compound; symmetry; case; functional; remark; result
BaO2; Pnma; at 3 GPa; DFT-PBE; doubtful; electron effective mass m* 1.94 m_0
Ta3AlC2 MAX phase; -; under uniaxial strain of -1% in the [0001] direction; DFT-PBE; -; N(E) within ~0.4 eV of E_F 0.199 states/eV per atom
SnSi2Ge3; Imm2; under uniaxial strain of -1% in the [001] direction; HSE06@PBE; -; calculated band-gap energy 0.78 eV
PbI2; -; sheet; rSCAN; -; calculated direct band gap 3.228 eV